formula  method  remark  closest Al(ads)–Mo(surf) contact [Å]  closest H(ads)–Mo(surf) contact [Å]  largest Al-H bond length inside the adsorbate [Å]
AlH3 adsorbed on the Mo(110) surface  rev-vdW-DF2  some starts fell apart, so it may be short-lived  2.68  1.82  1.85